Simulation summary

At the r2SCAN meta-GGA level, Cs2NaCoC6N6 in Fm-3m (+3.6% biaxial strain in the (001) plane, other dimensions held) shows an E(ε) − E(0) of 8.056 meV atom⁻¹ and a mean biaxial stress (tension positive) of 1.753 GPa. At the r2SCAN meta-GGA level, CsZn4N2As in #123 shows a power reflection coefficient at 589 nm of 29.82 %, an optical constant n at 589 nm of 3.373, an imaginary part of the refractive index at 589 nm of 0.320, an optical constant n at 193 nm of 1.391 and an imaginary part of the refractive index at 193 nm of 1.834.